## V2IrGe (P21/m)
DFT-r2SCAN results
states at the Fermi level per eV per atom of its element (V 3d): 0.80
states at the Fermi level per eV per atom of its element (Ir 5d): 0.44
states at the Fermi level per eV per atom of its element (Ge 4s): 0.022
states at the Fermi level per eV per atom of its element (Ge 4p): 0.094